Simulation summary

[r2SCAN+rVV10] Pd2Ti (No. 139), lead-for-palladium substitution (Pb_Pd), 1 of 18 replaced: electronic density of states near the Fermi level (within about 0.4 eV) = 0.506 states/eV per atom
[HSE06 hybrid DFT] BaSbAs2 (C2/m), Pb substituting for Sb, 1 in 8: electronic density of states near the Fermi level (within about 0.4 eV) = 0.126 states/eV per atom
[r2SCAN meta-GGA] NbSr6O8 (No. 139): electronic density of states near the Fermi level (within about 0.4 eV) = 0.439 states/eV per atom
[GGA-PBEsol] SnPt6Mg (No. 123), neutral magnesium monovacancy (V_Mg), calculated in a cell of 32 atoms: electronic density of states near the Fermi level (within about 0.4 eV) = 0.672 states/eV per atom
[GGA-PBEsol] rock-salt ScN (No. 225): electronic density of states near the Fermi level (within about 0.4 eV) = 0.040 states/eV per atom
[GGA-PBEsol] Cu6Pt (No. 139), neutral copper monovacancy (V_Cu) (site 3 of 3), calculated in a cell of 35 atoms: electronic density of states near the Fermi level (within about 0.4 eV) = 0.406 states/eV per atom
[r2SCAN meta-GGA] Ti2Ta2Ge3Si5 (C2), In substituting for Si (next to 4 Ge, 5 Si, 3 Ta and 2 Ti), 1 in 10: electronic density of states near the Fermi level (within about 0.4 eV) = 0.280 states/eV per atom
[HSE06 hybrid DFT] TaW3Se7Te (P3m1), S substituting for Te, 1 in 4: electronic density of states near the Fermi level (within about 0.4 eV) = 0.153 states/eV per atom
[HSE06 hybrid DFT] famatinite (Cu3SbS4), ruthenium-for-antimony substitution (Ru_Sb), 1 of 4 replaced: electronic density of states near the Fermi level (within about 0.4 eV) = 0.147 states/eV per atom
[WC] AlV2TaNb2 (No. 12): electronic density of states near the Fermi level (within about 0.4 eV) = 1.036 states/eV per atom
[HSE06 hybrid DFT] AgEuP (No. 194), antimony-for-phosphorus substitution (Sb_P), 1 of 8 replaced: electronic density of states near the Fermi level (within about 0.4 eV) = 0.038 states/eV per atom, spin polarization near EF = 88.34 %, net magnetic moment of the simulation cell (spin only) = 56 μ_B, largest on-site spin moment = 6.954 μ_B
[GGA-PBEsol] RhGe4 (P3121), Pb substituting for Ge (site 1 of 3), 1 in 24: electronic density of states near the Fermi level (within about 0.4 eV) = 0.294 states/eV per atom
[BLYP] Pd3Cd (Pm-3m): electronic density of states near the Fermi level (within about 0.4 eV) = 0.868 states/eV per atom
[GGA-PBEsol] L12-ordered Pt3Co, beryllium-for-cobalt substitution (Be_Co), 1 of 8 replaced: electronic density of states near the Fermi level (within about 0.4 eV) = 1.242 states/eV per atom, spin polarization near EF = -40.99 %, largest on-site spin moment = 1.954 μ_B
[HSEsol] PtPdCaGe2 (No. 119): electronic density of states near the Fermi level (within about 0.4 eV) = 0.399 states/eV per atom
[GGA-PBEsol] Cu4AgCo (No. 99): electronic density of states near the Fermi level (within about 0.4 eV) = 0.620 states/eV per atom, spin polarization near EF = -50.70 %, largest on-site spin moment = 1.576 μ_B